Computed values

1. reaction TaO(OH)2-OTaO(OH)2 + CH3COOH (aq, Ta-O cleavage, Ta2O5 cluster model), 3 additional explicit water molecules, 1 M etchant, pathway in which the metal first binds the incoming group: LC-ωPBE-D3(BJ)/SMD//B3LYP-D4 (remark: this method missed its lab check; the change with temperature is unreliable; the metal has fewer neighbors than in many solids, so may react far more easily than its film; the metal may hold too few waters; ωB97M-V's barriers on metals are below measured ones; forms with a further bridge, which can be much lower, were left out) log10 of the Eyring rate per bond in s⁻¹ (80 °C, 1 mol/L of etchant) 1.0
2. the aqueous cleavage of the Ge-Si bond of GeH2(SiH3)-SiH3 (a cluster model of SiGe) by water (helped by H3PO4), 3 further explicit waters, etchant at 1 mol/L, direct path with no adduct: PBE0-D3(BJ)/SMD//B3LYP-D4 (remark: this method missed its lab check; the change with temperature is unreliable; ωB97M-V's barriers for Ge and SiGe are far above those from measured etch rates) log10 of the Eyring rate per bond in s⁻¹ (80 °C, 1 mol/L of etchant) -18.5, log10 of the Eyring rate per bond in s⁻¹ (160 °C, 1 mol/L of etchant) -14.4
3. aqueous cleavage of the Si-H bond of Si(OSiH3)3-H (a cluster model of silicon's native oxide) by water (helped by ethylenediamine), 1 M etchant, 3 more waters treated explicitly, associative channel: PBE0-D3(BJ)/SMD//B3LYP-D4 (remark: this method missed its lab check; the change with temperature is unreliable) log10 of the Eyring rate per bond in s⁻¹ (80 °C, 1 mol/L of etchant) 2.5
4. the aqueous cleavage of the Si-F bond of Si(SiH3)3-F (a cluster model of silicon after a halogen's etch) by OH⁻, 4 further explicit waters, etchant at 1 mol/L, associative path: PBE0-D3(BJ)/SMD//B3LYP-D4 (remark: this method missed its lab check; the change with temperature is unreliable) log10 of the Eyring rate per bond in s⁻¹ (80 °C, 1 mol/L of etchant) 8.6
5. H3PO4-mediated Ge–O bond scission in the GeO2 model cluster GeCl3-OGeH3 in water, 1 M etchant, 3 more waters treated explicitly, associative channel: LC-ωPBE-D3(BJ)/SMD//B3LYP-D4 (remark: this method missed its lab check; the change with temperature is unreliable) log10 of the Eyring rate per bond in s⁻¹ (80 °C, 1 mol/L of etchant) 2.3, log10 of the Eyring rate per bond in s⁻¹ (160 °C, 1 mol/L of etchant) 2.1
6. HCl-mediated In–As bond scission in the InAs model cluster InCl2(H2O)-AsH2 in water, 3 extra explicit H2O, [preassociated etchant] = 1 M, via initial coordination of the entering group to the metal: LC-ωPBE-D3(BJ)/SMD//B3LYP-D4 (remark: this method missed its lab check; the change with temperature is unreliable; the metal has fewer neighbors than in many solids, so may react far more easily than its film; the metal may hold too few waters; ωB97M-V's barriers on metals are below measured ones) log10 of the Eyring rate per bond in s⁻¹ (80 °C, 1 mol/L of preassociated etchant) 7.2
7. H3PO4-mediated Al–Sb bond scission in the AlSb model cluster Al(OH)2(H2O)-SbH2 in water, 3 additional explicit water molecules, 1 M etchant, pathway in which the metal first binds the incoming group: ωB97M-V/C-PCM//B3LYP-D4 (remark: this method missed its lab check; the change with temperature is unreliable; the metal has fewer neighbors than in many solids, so may react far more easily than its film; the metal may hold too few waters; ωB97M-V's barriers on metals are below measured ones) log10 of the Eyring rate per bond in s⁻¹ (80 °C, 1 mol/L of etchant) 6.7, log10 of the Eyring rate per bond in s⁻¹ (160 °C, 1 mol/L of etchant) 7.5
8. aqueous-phase H2O2 oxidation of the Ge-H bond in the GeH(GeH3)F-H cluster model of Ge, with 3 extra water molecules treated explicitly, 1 mol L⁻¹ etchant, oxidation via a multistep mechanism: PBE0-D3(BJ)/SMD//B3LYP-D4 (remark: this method missed its lab check; the change with temperature is unreliable; ωB97M-V's barriers for Ge and SiGe are far above those from measured etch rates) log10 of the Eyring rate per bond in s⁻¹ (80 °C, 1 mol/L of etchant) -7.9
9. Si–O bond cleavage by aqueous OH⁻ in the low-k organosilicate cluster model Si(CH3)2(OH)-OSiH3, 1 M etchant, 3 more waters treated explicitly, associative channel: r2SCAN-D4/SMD//B3LYP-D4 (remark: this method missed its lab check; the change with temperature is unreliable) log10 of the Eyring rate per bond in s⁻¹ (80 °C, 1 mol/L of etchant) 3.0
10. aqueous cleavage of the Ge-O bond of Ge(OH)3-OSiH3 (a cluster model of SiGe's oxide) by water (helped by NH3), 1 M etchant, 3 more waters treated explicitly, associative channel: LC-ωPBE-D3(BJ)/SMD//B3LYP-D4 (remark: this method missed its lab check; the change with temperature is unreliable) log10 of the Eyring rate per bond in s⁻¹ (80 °C, 1 mol/L of etchant) 4.7
11. Si–C bond-breaking reaction of Si(CH2SiH3)(OH)2-CH2SiH3 (a cluster modeling SiC or SiCO) with F⁻ in water, 1 M etchant, 3 more waters treated explicitly, associative channel: LC-ωPBE-D3(BJ)/SMD//B3LYP-D4 (remark: this method missed its lab check; the change with temperature is unreliable) log10 of the Eyring rate per bond in s⁻¹ (80 °C, 1 mol/L of etchant) -12.8
12. Si-N bond scission by aqueous H2SO4 in Si(OH)3-NH2 (a model cluster for Si3N4), 3 more waters included explicitly, 1 mol dm⁻³ etchant with its components already associated, proceeds associatively: LC-ωPBE-D3(BJ)/SMD//B3LYP-D4 (remark: this method missed its lab check; the change with temperature is unreliable; ωB97M-V's Si-N barriers are far below those from measured etch rates) log10 of the Eyring rate per bond in s⁻¹ (80 °C, 1 mol/L of preassociated etchant) 8.2, log10 of the Eyring rate per bond in s⁻¹ (160 °C, 1 mol/L of preassociated etchant) 9.4
13. the aqueous cleavage of the Si-N bond of Si(OSiH3)2(OH)-NHSiH3 (a cluster model of silicon oxynitride) by water, 3 further explicit waters, in pure water, associative path: r2SCAN-D4/SMD//B3LYP-D4 (remark: this method missed its lab check; the change with temperature is unreliable; ωB97M-V's Si-N barriers are far below those from measured etch rates) log10 of the Eyring rate per bond in s⁻¹ (80 °C, in pure water) 1.1, log10 of the Eyring rate per bond in s⁻¹ (160 °C, in pure water) 1.4
14. the aqueous cleavage of the B-O bond of B(OH)2-OSi(OH)3 (a cluster model of borosilicate glass) by HF with H3O⁺, 3 further explicit waters, etchant at 1 mol/L, its parts already together, associative path: PBE0-D3(BJ)/SMD//B3LYP-D4 (remark: this method missed its lab check; the change with temperature is unreliable) log10 of the Eyring rate per bond in s⁻¹ (80 °C, 1 mol/L of preassociated etchant) 4.4
15. H3O⁺-mediated hydrolytic cleavage of the Si–Si bond in the silicon model cluster SiH(SiH3)2-SiH3 in aqueous acid, direct reaction in 1 M etchant without forming an adduct, 3 extra explicit solvent waters: DLPNO-CCSD(T)/CBS//B3LYP-D4 plus ωB97M-V/SMD solvation (remark: this method missed its lab check; the change with temperature is unreliable; probably too high, as the hydronium must stay beside the bond) log10 of the Eyring rate per bond in s⁻¹ (80 °C, 1 mol/L of etchant) -19.6, log10 of the Eyring rate per bond in s⁻¹ (160 °C, 1 mol/L of etchant) -15.4
16. HF-mediated B–O bond scission in the B2O3 model cluster B(OH)2-OB(OH)2 in water, 1 M etchant, 3 more waters treated explicitly, associative channel: DLPNO-CCSD(T)/CBS//B3LYP-D4 plus ωB97M-V/SMD solvation (remark: this method missed its lab check; the change with temperature is unreliable) log10 of the Eyring rate per bond in s⁻¹ (80 °C, 1 mol/L of etchant) 2.9